Calculated properties

| formula | case | method | remark | net Ru growth per cycle (100 °C) [atoms/nm²] | net Ru growth per cycle (200 °C) [atoms/nm²] |
|---|---|---|---|---|---|
| thermal ALD of ruthenium on (10-11)-oriented ruthenium by sequential exposure to Ru(dmpd)2 and O3 | doses: 10 Pa for 2 s then 100 Pa for 10 s, with 5 s purges, dmpd: 2,4-dimethylpentadienyl | a mean-field microkinetic model on RPBE//rev-vdW-DF2 (worse than guessing on published processes) | this model missed its lab check; the model has no sink for the precursor's carbon, so any that stays limits growth; saturation is unsure, as dense layers rebuild the surface; no growth of Ru, with solid RuO2 favoured; that may be false, as this functional puts deposition too far uphill | 0.00 | 0.00 |